Ir3Co4 (P-1, No. 2), (010)-oriented surface, 10.4 Å film by DFT (r2SCAN) (remark: doubtful: it includes the strain energy of another functional's geometry) → surface energy σ 2.30 J/m²
Sc4RhPd2Ag (R-3m, No. 166), (10-10)-oriented surface, 5.3 Å film by DFT (r2SCAN) → ⟨dNN⟩ 2.645 Å, slab thickness d between the centres of the outermost atoms 4.168 Å, minimum interatomic distance 2.526 Å
NiCu4 (I4/mmm, No. 139) by EAM (force field) → lowest zone-center optical phonon frequency (negative if imaginary) 100.8 cm-1
fluorite-type nickel disilicide, Ta substituting for Ni (TaNi), 1 in 8 by hybrid DFT (HSE06) → energy of substitution 2.99 eV
Y2PdAg (P4/mmm, No. 123) by r2SCAN+rVV10 → cell volume per atom 22.3 Å³/atom
Hf6VZn5 (Cmmm, No. 65) by DFT (PBEsol) → bulk modulus 125 GPa
Pt2Ni12Si7 (P-6, No. 174), neutral Si vacancy defect (VSi) (site 1 of 3), 42-atom cell by DFT (r2SCAN) → density of states within about 0.4 eV of the Fermi energy 0.505 states/eV per atom
BaI4 (P-1, No. 2) by HSE12 → calculated VBM–CBM gap 2.51 eV
YRhBi2 (P4/nmm, No. 129), neutral Rh vacancy defect (VRh), 32-atom cell by DFT (PBEsol) → density of states within about 0.4 eV of the Fermi energy 0.612 states/eV per atom
MgCdZn3Te5 (Cm, No. 8), (010)-oriented surface, 6.6 Å film by WC → ionization potential 5.37 eV
HfPo (P63/mmc, No. 194) by hybrid DFT (HSE06) → density of states within about 0.4 eV of the Fermi energy 0.326 states/eV per atom
thallous iodate (R3m, No. 160) by AM05 → calculated largest energy gap near the Fermi level 2.716 eV, calculated HOMO-LUMO gap 2.716 eV